InGa3 in I4/mmm, (100) surface, 8.1 Å film
functional: DFT-HSE06
calculated Eg: 0.0 eV

MnPdO₄ (manganese palladium oxide) in P2₁/c, #14
functional: r2SCAN+rVV10
maximum atom-resolved spin moment: 2.510 μ_B

Ta5Fe in C2/m
functional: PET-OMat-S (machine-learned potential)
Voigt–Reuss–Hill shear modulus: 51.30 GPa
aggregate Young's modulus Y (VRH): 141.4 GPa
Hill-averaged Poisson ratio: 0.378
longitudinal wave velocity of the polycrystalline aggregate: 4.088 km/s
isotropic aggregate VS: 1.811 km/s
Debye temperature (elastic): 236.7 K

L12 TiPt₃ in Pm3̄m, #221, Re_{Pt}, 1-in-24 replacement
functional: PET-OMat-S (machine-learned potential)
substitution energy E_sub: 0.9 eV

Ta-V-Co compound Ta₂VCo₃ in P6₃/mmc, #194
functional: GAM
E_form: -0.1 eV atom⁻¹

La-Pd-Sn compound La₄Pd₂Sn₅ in C2/m, #12, (110)-oriented surface, 12.9 Å slab
functional: DFT-r2SCAN
electronic DOS in a window of about ±0.2 eV centered on the Fermi energy: 0.624 states/eV per atom

Ti-V-Cr-Mn compound TiVCrMn in P4mm, #99, Fe_{Mn}, 1-in-8 replacement
functional: DFT-PBEsol
substitution energy E_sub: -0.3 eV

Li₂SnF₆ (lithium tin fluoride) in P4₂/mnm, #136
functional: DFT-PBEsol
calculated Eg: 5.1 eV

Ba₃Cu₄P₄ (barium copper phosphide) in P3̄m1, #164, Zr_{Ba} (site 2 of 2), 1-in-9 replacement
functional: AM05
electronic DOS in a window of about ±0.4 eV centered on the Fermi energy: 0.364 states/eV per atom

Y-Co-Zn compound Y₂CoZn in Fm3̄m, #225
functional: DFT-PBEsol
calculated Eg: 0.0 eV

CrB-type YSi
functional: DFT-PBEsol
volume per atom: 21 Å^3/atom

Ca₂Ni₃O₈ (calcium nickel oxide) in C2/m, #12, (110)-oriented surface, 10.0 Å slab
functional: HSEsol
calculated Eg: 2.0 eV

VCo₃Se₄ (vanadium cobalt selenide) in P4̄3m, #215, As_{Se}, 25% As doping
functional: DFT-r2SCAN
lattice parameter along the a axis: 5.284 Å
average nearest-neighbor distance at the 4-coordinate dopant site: 2.328 Å
relative variation of the volume per atom: -0.854 %

Sr-Ni-Ga compound Sr₂Ni₉Ga in Cmmm, #65, Cd_{Ga}, 1-in-4 replacement
functional: vdW-DF2
remark: doubtful: it includes the strain energy of another functional's geometry
substitution energy E_sub: 0.9 eV

GaAlB2P4 in Cm, (010) surface, 3.5 Å film
functional: DFT-r2SCAN
E_surf: 0.7 J/m2

α-Cu₂As₂O₇
functional: DFT-r2SCAN
remark: not the ground state
maximum atom-resolved spin moment: 0.729 μ_B